DFT results

* IGZO [P2/m, #10], V_O-Li_Zn associate, cation-ordered structure, O site coordinated by 3 In + 1 Zn (mean distance 2.12 Å), total magnetic moment 1 μB for q = 0 and 0 μB for q = -1: HSE06 (remark: one charge is never the lowest (negative U); such energies were too low in their lab check) Franck-Condon photoionization energy for electron release from charge -1 1.14 eV, vertical photoluminescence energy for hole capture at charge -1 1.88 eV
* OH-terminated amorphous SiO2 (4.1 OH nm⁻²), hexafluoroacetylacetone (enol) adsorbed, lateral cell area: 1.45 nm²: transition-state theory on ωB97M-V//r2SCAN+rVV10 (remark: not checked against measurements; one patch of a glass that a learned potential made; the slab has a lower form) Arrhenius desorption activation energy of the intact molecule at 250 °C 0.79 eV, base-10 logarithm of the rate constant for desorption of the intact molecule in s⁻¹ at 150 °C 8.8, base-10 logarithm of the rate constant for desorption of the intact molecule in s⁻¹ at 250 °C 10.6, base-10 logarithm of the rate constant for desorption of the intact molecule in s⁻¹ at 350 °C 11.8, base-10 logarithm of the rate constant for desorption of the intact molecule in s⁻¹ at 450 °C 12.7
* OH-terminated amorphous HfO2 (6.7 OH nm⁻²), reaction O-H* + HfCp(NMe2)3 → O-Hf(C5H5)(NMe2)2* + HNMe2 (HfCp(NMe2)3 = (cyclopentadienyl)tris(dimethylamido)hafnium) at a full inhibitor layer of 2,2,6,6-tetramethyl-3,5-heptanedione (enol) (bound by Hthd + OH* → C11H19O2* + H2O; 1.7 per nm²), lateral cell area 1.19 nm², under 10 Pa of gas: transition-state theory on ωB97M-V//r2SCAN+rVV10 (remark: not checked against measurements; from a constrained structure, not a true saddle; one patch of a glass that a learned potential made; with estimated vibrations) Arrhenius parameter Ea for the rate constant from the adsorbed state at 250 °C 4.31 eV, log10 of the rate constant from the adsorbed state in s⁻¹ at 250 °C -33.4, log10 of the reactive sticking probability at 250 °C -45.1